Relaxed structures from a DFT study of Re on Mo's site at the 1/2⟨111⟩ 71° mixed dislocation in Mo (Im-3m)

They can include metastable forms and reference structures, such as a clean host or a free molecule. Learned potentials proposed many of the starting structures, and made any amorphous part.

The defect in the dipole's cell (Mo608Re), relaxed in PBEsol with the first 426 atoms held:
609
Lattice="37.2058 0 -0.4518 1.2365 31.0146 0.4354 0 0 8.1315" pbc="T T T"
Mo 36.503 13.11 -0.17
Mo 32.739 15.192 -0.154
Mo 25.064 1.937 -0.149
Mo 32.927 1.933 -0.083
Mo 28.993 4.07 -0.117
Mo 36.82 4.25 -0.085
Mo 21.181 4.267 -0.144
Mo 25.13 6.333 -0.12
Mo 32.86 6.316 -0.112
Mo 17.371 6.608 -0.111
Mo 28.992 8.49 -0.117
Mo 36.648 8.634 -0.127
Mo 21.357 8.67 -0.1
Mo 32.789 10.741 -0.128
Mo 25.204 10.775 -0.101
Mo 28.992 12.929 -0.115
Mo 21.506 13.174 -0.055
Mo 25.257 15.262 -0.067
Mo 13.905 9.036 0.001
Mo 17.725 11.089 -0.047
Mo 21.602 17.72 0.013
Mo 25.364 19.785 -0.009
Mo 10.41 11.468 0.111
Mo 25.914 24.302 0.098
Mo 22.092 26.64 0.133
Mo 6.924 9.01 0.228
Mo 2.95 15.581 0.2
Mo 26.207 28.594 0.22
Mo 22.271 30.952 0.219
Mo 3.434 6.584 0.337
Mo 3.089 11.046 0.273
Mo 30.236 26.26 0.323
Mo 30.23 30.675 0.32
Mo 3.693 2.279 0.429
Mo 7.634 4.643 0.438
Mo 34.261 28.602 0.422
Mo 38.205 30.953 0.424
Mo 34.562 24.32 0.545
Mo 11.747 2.535 0.604
Mo 19.779 2.158 0.719
Mo 15.888 4.507 0.737
Mo 11.963 6.821 0.708
Mo 35.222 15.301 0.719
Mo 35.098 19.82 0.652
Mo 31.366 21.813 0.748
Mo 27.685 1.873 0.775
Mo 35.569 2.031 0.842
Mo 31.592 4.093 0.797
Mo 23.794 4.17 0.767
Mo 27.705 6.286 0.785
Mo 35.445 6.386 0.794
Mo 19.969 6.503 0.786
Mo 31.546 8.502 0.784
Mo 23.896 8.584 0.795
Mo 16.336 8.886 0.841
Mo 27.727 10.72 0.792
Mo 35.31 10.815 0.764
Mo 20.198 10.967 0.831
Mo 31.505 12.939 0.774
Mo 23.987 13.062 0.827
Mo 27.742 15.172 0.808
Mo 31.481 17.376 0.753
Mo 27.792 19.628 0.838
Mo 20.321 15.509 0.894
Mo 24.059 17.587 0.887
Mo 24.305 22.133 0.948
Mo 9.275 9.206 1.041
Mo 12.848 11.391 0.952
Mo 1.182 26.657 0.961
Mo 5.542 11.198 1.137
Mo 1.664 17.777 1.082
Mo 28.678 24.198 1.081
Mo 24.753 26.512 1.052
Mo 20.862 28.861 1.069
Mo 24.936 30.825 1.146
Mo 6.079 6.699 1.244
Mo 1.978 8.735 1.219
Mo 1.771 13.242 1.159
Mo 28.894 28.484 1.185
Mo 2.253 4.361 1.279
Mo 32.871 30.719 1.268
Mo 2.436 0.066 1.365
Mo 6.379 2.417 1.367
Mo 33.007 26.376 1.351
Mo 36.948 28.74 1.36
Mo 10.405 4.759 1.465
Mo 37.551 19.973 1.516
Mo 37.207 24.435 1.452
Mo 18.37 0.067 1.57
Mo 22.428 2.039 1.639
Mo 14.434 2.425 1.569
Mo 37.691 15.438 1.589
Mo 33.953 17.482 1.607
Mo 33.717 22.009 1.561
Mo 30.302 1.872 1.702
Mo 26.396 4.1 1.68
Mo 34.199 4.157 1.712
Mo 18.549 4.379 1.656
Mo 30.28 6.28 1.691
Mo 22.553 6.41 1.687
Mo 14.726 6.717 1.691
Mo 26.442 8.519 1.693
Mo 34.1 8.553 1.686
Mo 18.83 8.77 1.719
Mo 30.258 10.707 1.687
Mo 22.694 10.862 1.719
Mo 26.483 12.975 1.71
Mo 34.012 13.005 1.66
Mo 30.241 15.144 1.683
Mo 30.231 19.551 1.678
Mo 15.277 11.234 1.798
Mo 19.039 13.299 1.776
Mo 22.786 15.382 1.77
Mo 26.517 17.452 1.752
Mo 22.916 19.93 1.836
Mo 26.736 21.983 1.788
Mo 11.562 9.219 1.891
Mo 23.269 24.411 1.9
Mo 7.973 11.368 1.982
Mo 4.231 13.387 2.03
Mo 27.464 26.366 2.005
Mo 23.527 28.731 1.992
Mo 0.83 6.478 2.149
Mo 4.482 8.855 2.097
Mo 0.609 10.919 2.105
Mo 27.591 30.718 2.084
Mo 1.02 2.149 2.216
Mo 4.919 4.491 2.198
Mo 8.834 6.815 2.218
Mo 31.571 28.487 2.169
Mo 35.532 30.827 2.206
Mo 9.07 2.532 2.331
Mo 31.807 24.203 2.282
Mo 35.722 26.528 2.302
Mo 36.159 22.164 2.403
Mo 17.114 2.289 2.507
Mo 13.177 4.653 2.495
Mo 36.503 13.11 2.54
Mo 36.41 17.632 2.47
Mo 32.668 19.651 2.517
Mo 25.064 1.937 2.562
Mo 32.927 1.933 2.628
Mo 28.993 4.07 2.593
Mo 36.82 4.25 2.625
Mo 21.181 4.267 2.567
Mo 25.13 6.333 2.59
Mo 32.86 6.316 2.599
Mo 17.371 6.608 2.6
Mo 28.992 8.49 2.594
Mo 36.648 8.634 2.584
Mo 21.357 8.67 2.61
Mo 32.789 10.741 2.583
Mo 25.204 10.775 2.61
Mo 28.992 12.929 2.596
Mo 32.739 15.192 2.556
Mo 25.257 15.262 2.644
Mo 28.991 17.365 2.607
Mo 29.079 21.8 2.609
Mo 13.905 9.036 2.712
Mo 17.725 11.089 2.663
Mo 21.506 13.174 2.656
Mo 21.602 17.72 2.723
Mo 25.364 19.785 2.702
Mo 2.414 28.87 2.735
Mo 10.41 11.467 2.822
Mo 25.915 24.302 2.808
Mo 22.092 26.64 2.843
Mo 6.924 9.01 2.939
Mo 2.95 15.581 2.911
Mo 26.207 28.594 2.931
Mo 22.271 30.952 2.93
Mo 3.434 6.584 3.047
Mo 3.089 11.046 2.983
Mo 30.236 26.26 3.034
Mo 30.23 30.675 3.031
Mo 3.693 2.279 3.139
Mo 7.634 4.643 3.148
Mo 34.261 28.602 3.132
Mo 38.205 30.953 3.135
Mo 11.747 2.535 3.315
Mo 34.562 24.32 3.256
Mo 19.779 2.158 3.43
Mo 15.888 4.507 3.448
Mo 11.963 6.821 3.419
Mo 35.222 15.301 3.429
Mo 35.098 19.82 3.363
Mo 27.685 1.873 3.485
Mo 31.592 4.093 3.508
Mo 23.794 4.17 3.477
Mo 27.705 6.286 3.495
Mo 35.445 6.386 3.505
Mo 19.969 6.503 3.497
Mo 31.546 8.502 3.495
Mo 23.896 8.584 3.505
Mo 27.727 10.72 3.502
Mo 35.31 10.815 3.475
Mo 20.198 10.967 3.542
Mo 31.505 12.939 3.485
Mo 23.987 13.062 3.537
Mo 27.742 15.172 3.518
Mo 31.481 17.376 3.464
Mo 27.792 19.628 3.548
Mo 31.366 21.813 3.458
Mo 35.569 2.031 3.553
Mo 16.336 8.886 3.552
Mo 20.321 15.509 3.605
Mo 24.059 17.587 3.598
Mo 12.848 11.391 3.662
Mo 24.305 22.133 3.658
Mo 1.182 26.657 3.671
Mo 9.274 9.205 3.752
Mo 5.542 11.198 3.848
Mo 1.664 17.777 3.792
Mo 28.677 24.197 3.791
Mo 24.753 26.512 3.762
Mo 20.862 28.861 3.78
Mo 1.978 8.735 3.929
Mo 1.771 13.242 3.869
Mo 28.894 28.484 3.895
Mo 24.936 30.825 3.857
Mo 2.253 4.361 3.99
Mo 6.079 6.699 3.954
Mo 32.871 30.719 3.978
Mo 2.436 0.066 4.075
Mo 6.379 2.417 4.078
Mo 33.007 26.376 4.062
Mo 36.948 28.74 4.071
Mo 10.405 4.759 4.176
Mo 37.551 19.973 4.227
Mo 37.207 24.435 4.163
Mo 18.37 0.067 4.28
Mo 22.428 2.039 4.349
Mo 14.434 2.425 4.279
Mo 37.691 15.438 4.299
Mo 33.953 17.482 4.318
Mo 33.717 22.009 4.271
Mo 30.302 1.872 4.413
Mo 26.396 4.1 4.39
Mo 34.199 4.157 4.423
Mo 18.549 4.379 4.367
Mo 30.28 6.28 4.402
Mo 22.553 6.41 4.398
Mo 14.726 6.717 4.402
Mo 26.442 8.519 4.404
Mo 34.1 8.553 4.396
Mo 18.83 8.77 4.429
Mo 30.258 10.707 4.397
Mo 22.694 10.862 4.429
Mo 26.483 12.975 4.42
Mo 34.012 13.005 4.37
Mo 30.241 15.144 4.393
Mo 30.231 19.551 4.388
Mo 15.277 11.234 4.509
Mo 19.039 13.299 4.487
Mo 22.786 15.382 4.48
Mo 26.517 17.452 4.462
Mo 22.916 19.93 4.547
Mo 26.736 21.983 4.498
Mo 11.562 9.219 4.602
Mo 23.269 24.411 4.61
Mo 7.973 11.368 4.693
Mo 4.231 13.387 4.741
Mo 27.464 26.366 4.715
Mo 23.527 28.731 4.703
Mo 4.482 8.855 4.808
Mo 0.609 10.919 4.816
Mo 27.591 30.718 4.794
Mo 1.02 2.149 4.926
Mo 4.919 4.491 4.909
Mo 0.83 6.478 4.86
Mo 8.834 6.815 4.928
Mo 31.571 28.487 4.879
Mo 35.532 30.827 4.917
Mo 9.07 2.532 5.041
Mo 31.806 24.204 4.992
Mo 35.722 26.528 5.012
Mo 36.159 22.164 5.113
Mo 17.114 2.289 5.218
Mo 13.177 4.653 5.205
Mo 36.41 17.632 5.18
Mo 32.668 19.651 5.228
Mo 25.064 1.937 5.272
Mo 32.927 1.933 5.338
Mo 28.993 4.07 5.304
Mo 36.82 4.25 5.336
Mo 21.181 4.267 5.277
Mo 25.13 6.333 5.301
Mo 32.86 6.316 5.309
Mo 17.371 6.608 5.31
Mo 28.992 8.49 5.304
Mo 36.648 8.634 5.294
Mo 21.357 8.67 5.321
Mo 32.788 10.741 5.293
Mo 25.204 10.775 5.32
Mo 28.992 12.929 5.307
Mo 36.503 13.11 5.251
Mo 32.739 15.192 5.267
Mo 28.991 17.365 5.318
Mo 29.079 21.8 5.319
Mo 13.905 9.036 5.422
Mo 17.725 11.089 5.374
Mo 21.506 13.174 5.366
Mo 25.257 15.262 5.354
Mo 21.602 17.721 5.434
Mo 25.364 19.785 5.412
Mo 2.414 28.87 5.445
Mo 10.41 11.467 5.532
Mo 25.914 24.302 5.519
Mo 6.924 9.01 5.649
Mo 2.95 15.581 5.621
Mo 22.092 26.64 5.554
Mo 26.207 28.594 5.641
Mo 22.271 30.952 5.64
Mo 3.089 11.046 5.694
Mo 30.235 26.26 5.744
Mo 30.23 30.675 5.741
Mo 3.693 2.279 5.85
Mo 3.434 6.584 5.758
Mo 34.261 28.602 5.843
Mo 38.205 30.953 5.845
Mo 7.634 4.642 5.859
Mo 11.747 2.535 6.025
Mo 34.561 24.32 5.966
Mo 19.779 2.158 6.14
Mo 11.963 6.821 6.129
Mo 35.222 15.301 6.14
Mo 35.098 19.82 6.073
Mo 27.685 1.873 6.196
Mo 31.592 4.093 6.218
Mo 23.794 4.17 6.188
Mo 15.888 4.507 6.158
Mo 27.705 6.286 6.206
Mo 35.445 6.386 6.215
Mo 19.969 6.503 6.207
Mo 31.546 8.502 6.205
Mo 23.896 8.584 6.216
Mo 27.727 10.72 6.213
Mo 35.31 10.815 6.185
Mo 31.505 12.939 6.195
Mo 23.987 13.062 6.248
Mo 27.742 15.172 6.229
Mo 31.481 17.376 6.174
Mo 31.366 21.813 6.169
Mo 35.569 2.031 6.263
Mo 16.336 8.886 6.262
Mo 20.198 10.967 6.252
Mo 20.321 15.509 6.315
Mo 24.059 17.587 6.308
Mo 27.792 19.628 6.259
Mo 12.848 11.39 6.373
Mo 24.305 22.133 6.369
Mo 1.182 26.657 6.382
Mo 9.274 9.206 6.463
Mo 1.664 17.777 6.503
Mo 28.677 24.197 6.502
Mo 24.753 26.512 6.473
Mo 20.862 28.861 6.49
Mo 1.978 8.735 6.64
Mo 5.542 11.198 6.558
Mo 1.771 13.242 6.58
Mo 28.894 28.484 6.606
Mo 24.936 30.826 6.567
Mo 2.253 4.361 6.7
Mo 6.079 6.699 6.665
Mo 32.871 30.719 6.689
Mo 2.436 0.066 6.786
Mo 6.379 2.417 6.789
Mo 33.007 26.376 6.772
Mo 36.948 28.74 6.781
Mo 10.405 4.758 6.887
Mo 37.551 19.973 6.937
Mo 37.207 24.435 6.873
Mo 18.37 0.067 6.991
Mo 14.434 2.425 6.99
Mo 37.691 15.438 7.009
Mo 33.953 17.482 7.028
Mo 33.717 22.009 6.981
Mo 30.302 1.872 7.124
Mo 22.428 2.039 7.06
Mo 26.396 4.1 7.101
Mo 34.199 4.157 7.134
Mo 18.549 4.379 7.078
Mo 30.28 6.28 7.113
Mo 22.553 6.41 7.109
Mo 14.726 6.717 7.113
Mo 26.442 8.519 7.115
Mo 34.1 8.553 7.107
Mo 18.83 8.77 7.14
Mo 30.258 10.707 7.108
Mo 22.694 10.862 7.14
Mo 26.483 12.975 7.131
Mo 34.012 13.005 7.081
Mo 30.241 15.144 7.104
Mo 30.231 19.551 7.098
Mo 15.277 11.234 7.22
Mo 19.039 13.299 7.198
Mo 22.786 15.382 7.191
Mo 26.517 17.452 7.172
Mo 26.736 21.983 7.208
Mo 11.562 9.219 7.313
Mo 22.916 19.93 7.257
Mo 23.269 24.411 7.32
Mo 7.973 11.368 7.404
Mo 27.464 26.366 7.425
Mo 23.527 28.731 7.413
Mo 4.482 8.855 7.519
Mo 0.609 10.919 7.527
Mo 4.231 13.387 7.452
Mo 27.591 30.718 7.504
Mo 1.02 2.149 7.637
Mo 4.919 4.491 7.62
Mo 0.83 6.478 7.571
Mo 8.834 6.815 7.639
Mo 31.571 28.487 7.589
Mo 35.532 30.827 7.627
Mo 31.807 24.204 7.702
Mo 35.722 26.528 7.722
Mo 9.07 2.532 7.752
Mo 36.159 22.164 7.823
Mo 17.114 2.289 7.929
Mo 13.177 4.653 7.916
Mo 36.41 17.632 7.89
Mo 32.668 19.651 7.938
Mo 28.991 17.365 8.028
Mo 29.078 21.8 8.029
Mo 2.414 28.87 8.156
Mo 14.124 13.567 0.037
Mo 17.855 15.637 0.018
Mo 10.4 15.875 0.106
Mo 21.811 22.249 0.07
Mo 6.689 13.537 0.182
Mo 7.77 0.299 0.521
Mo 15.705 0.193 0.642
Mo 16.581 13.433 0.902
Mo 5.073 28.987 0.946
Mo 9.16 13.643 1.036
Mo 12.899 15.847 0.98
Mo 16.654 17.957 0.961
Mo 9.138 18.082 1.016
Mo 20.443 20.052 0.957
Mo 5.332 20.204 1.024
Mo 12.914 20.3 0.997
Mo 1.458 22.284 1.022
Mo 16.744 22.435 0.995
Mo 9.096 22.517 1.004
Mo 20.672 24.515 1.002
Mo 5.197 24.632 0.994
Mo 12.935 24.732 1.003
Mo 16.847 26.849 1.021
Mo 9.051 26.924 0.993
Mo 12.956 29.145 1.013
Mo 5.419 15.718 1.07
Mo 10.411 0.343 1.468
Mo 19.135 17.845 1.843
Mo 11.65 13.654 1.892
Mo 7.902 15.826 1.942
Mo 15.384 15.756 1.855
Mo 11.65 18.091 1.903
Mo 15.436 20.244 1.889
Mo 7.854 20.278 1.916
Mo 19.284 22.348 1.888
Mo 3.994 22.384 1.915
Re 11.649 22.528 1.904
Mo 7.782 24.702 1.899
Mo 15.51 24.685 1.908
Mo 3.822 26.769 1.873
Mo 19.46 26.752 1.932
Mo 11.649 26.946 1.905
Mo 7.715 29.086 1.871
Mo 15.577 29.082 1.937
Mo 4.138 17.908 1.959
Mo 5.109 0.192 2.293
Mo 13.05 0.301 2.416
Mo 14.124 13.567 2.748
Mo 17.855 15.637 2.729
Mo 10.4 15.875 2.817
Mo 6.63 18.014 2.84
Mo 14.157 18.046 2.787
Mo 2.827 20.1 2.846
Mo 17.947 20.157 2.78
Mo 10.384 20.312 2.811
Mo 21.81 22.249 2.781
Mo 6.544 22.465 2.811
Mo 14.198 22.5 2.804
Mo 2.606 24.541 2.802
Mo 18.088 24.609 2.812
Mo 10.362 24.737 2.806
Mo 6.442 26.861 2.787
Mo 14.244 26.917 2.817
Mo 10.34 29.146 2.797
Mo 6.689 13.537 2.893
Mo 18.213 28.98 2.86
Mo 7.77 0.3 3.232
Mo 15.705 0.193 3.353
Mo 16.581 13.433 3.612
Mo 9.16 13.643 3.747
Mo 12.899 15.847 3.69
Mo 16.654 17.957 3.672
Mo 9.135 18.076 3.727
Mo 20.443 20.052 3.668
Mo 5.333 20.204 3.734
Mo 12.911 20.305 3.702
Mo 1.457 22.284 3.732
Mo 16.749 22.434 3.706
Mo 9.103 22.517 3.708
Mo 20.672 24.515 3.713
Mo 5.198 24.632 3.704
Mo 12.932 24.725 3.707
Mo 16.847 26.848 3.731
Mo 9.048 26.928 3.703
Mo 5.073 28.987 3.657
Mo 12.956 29.144 3.723
Mo 5.419 15.718 3.781
Mo 10.411 0.343 4.179
Mo 11.65 13.654 4.603
Mo 15.384 15.758 4.565
Mo 19.135 17.845 4.553
Mo 11.648 18.092 4.612
Mo 15.436 20.245 4.598
Mo 7.855 20.277 4.625
Mo 19.282 22.348 4.599
Mo 3.995 22.384 4.625
Mo 11.649 22.528 4.609
Mo 7.784 24.702 4.609
Mo 15.51 24.683 4.618
Mo 3.822 26.769 4.584
Mo 19.46 26.752 4.642
Mo 11.648 26.946 4.614
Mo 7.716 29.084 4.582
Mo 15.577 29.08 4.647
Mo 7.903 15.828 4.654
Mo 4.138 17.908 4.67
Mo 5.109 0.192 5.004
Mo 13.05 0.3 5.126
Mo 17.855 15.637 5.439
Mo 14.124 13.567 5.458
Mo 10.4 15.875 5.528
Mo 14.156 18.048 5.497
Mo 17.947 20.157 5.491
Mo 10.385 20.313 5.523
Mo 21.81 22.249 5.491
Mo 6.546 22.465 5.52
Mo 14.197 22.499 5.516
Mo 2.606 24.54 5.512
Mo 18.088 24.609 5.523
Mo 10.363 24.736 5.518
Mo 6.442 26.861 5.498
Mo 14.242 26.915 5.526
Mo 10.34 29.146 5.507
Mo 6.689 13.537 5.603
Mo 6.63 18.015 5.551
Mo 2.827 20.1 5.556
Mo 18.213 28.98 5.57
Mo 7.77 0.299 5.942
Mo 15.705 0.193 6.063
Mo 16.581 13.433 6.323
Mo 12.898 15.847 6.4
Mo 16.654 17.957 6.381
Mo 9.139 18.084 6.438
Mo 20.443 20.052 6.379
Mo 5.332 20.204 6.444
Mo 12.913 20.3 6.417
Mo 1.458 22.284 6.443
Mo 16.741 22.435 6.417
Mo 9.098 22.516 6.424
Mo 20.671 24.515 6.423
Mo 5.197 24.632 6.414
Mo 12.935 24.73 6.423
Mo 16.847 26.848 6.441
Mo 9.052 26.922 6.415
Mo 5.073 28.987 6.367
Mo 12.956 29.144 6.433
Mo 9.16 13.643 6.457
Mo 5.42 15.718 6.491
Mo 10.411 0.343 6.89
Mo 11.65 13.654 7.313
Mo 15.384 15.758 7.276
Mo 19.135 17.845 7.264
Mo 11.651 18.092 7.325
Mo 15.435 20.243 7.311
Mo 7.854 20.279 7.338
Mo 19.283 22.349 7.31
Mo 3.996 22.384 7.336
Mo 11.649 22.529 7.332
Mo 7.783 24.7 7.322
Mo 15.509 24.685 7.33
Mo 3.821 26.768 7.294
Mo 11.65 26.946 7.327
Mo 7.716 29.085 7.292
Mo 7.903 15.827 7.364
Mo 4.138 17.908 7.38
Mo 19.46 26.752 7.353
Mo 15.576 29.08 7.357
Mo 5.109 0.192 7.714
Mo 13.05 0.301 7.836
Mo 14.16 18.04 8.208
Mo 17.947 20.157 8.201
Mo 10.387 20.318 8.238
Mo 6.538 22.465 8.232
Mo 14.192 22.5 8.231
Mo 2.605 24.54 8.223
Mo 18.088 24.609 8.233
Mo 10.365 24.731 8.234
Mo 6.443 26.861 8.208
Mo 14.247 26.922 8.237
Mo 10.34 29.145 8.218
Mo 6.63 18.015 8.261
Mo 2.826 20.1 8.267
Mo 18.213 28.98 8.281
